Simulation summary

formula, space group, theory, result
CaBaSi, "Pnma, #62", r2SCAN, band-gap shift per unit pressure -47.7 meV/GPa; calculated derivative of the band gap with respect to ln V 1.58 eV; calculated logarithmic volume derivative of the minimum direct bandgap 1.58 eV; B 33.2 GPa
BiPt2, "C2/m, #12", r2SCAN, density of electronic states at εF 0.52 per eV per atom
Sn3NiHf5, "P63/mcm, #193", r2SCAN, C_abs/V of a small sphere in water (400–700 nm) 13 μm²/μm³; C_abs/V of a small sphere in water (700–1350 nm) 6.6 μm²/μm³
Cu5Ni6Ta, "P2/m, #10", r2SCAN, unscreened Drude ħω_p 3.71 eV; minimum Drude plasma frequency over polarization directions 2.97 eV; lowest-energy plasmon 11.95 eV; quasi-static Q_LSPR (−ε1/ε2) at 633 nm 0.46; fraction of incident sunlight absorbed by an opaque specimen 34 %; fraction of daylight transmitted by a 10-nm-thick film 20 %
Ir3NbY2, "P63/mmc, #194", r2SCAN, K0 184 GPa
MoWO6, "Amm2, #38", r2SCAN, electron effective mass along a 0.28 m0; c-axis electron effective mass 1.0 m0; electron mass parallel to the b-axis 1.0 m0
HfCu3S4, "Amm2, #38", r2SCAN, average Bader volume per Cu atom 13.1 Å3; average Bader volume per Hf atom 12.3 Å3; average Bader volume per S atom 22.9 Å3
Th2Na3KTe6, "C2/m, #12", r²SCAN+rVV10, "calculated smallest direct band-gap energy Eg,dir 1.51 eV; calculated fundamental gap including spin–orbit effects 1.33 eV"
RhGeS, "P21, #4", r2SCAN, energy separation ΔE to the next valence band 0.13 eV
HfGeB2O6, "R-3, #148", r2SCAN, B 122 GPa
La2Mg4PdPt, Amm2, r2SCAN, EFG Vzz (Pd) 12.9 ×10²¹ V/m²; quadrupole asymmetry parameter for palladium 0.65; Pd quadrupolar coupling magnitude 205 MHz; frequency of the uppermost Pd NQR line 57.6 MHz
Cd2Sc2C, "R-3m, #166", r2SCAN, imaginary part of the interband dielectric function at 3 eV 8.3; imaginary part of the interband dielectric function at 5 eV 5.4
Cu3I2Cl, "Imm2, #44", r²SCAN+rVV10, effective mass of electrons 0.22 m0
ScCu2Sb2O4Se2, "I4/mmm, #139", r²SCAN+rVV10, imaginary part of the interband dielectric function at 3 eV 6.6; imaginary part of the interband dielectric function at 5 eV 7.0
Bi2PrO4Cl, "P4/mmm, #123", r2SCAN, average Bader volume per Pr atom 16.3 Å3; average Bader volume per Bi atom 20.4 Å3; average Bader volume per O atom 13.8 Å3; average Bader volume per Cl atom 29.4 Å3
Pt2TiAl, Pmmm, r2SCAN, K0 204 GPa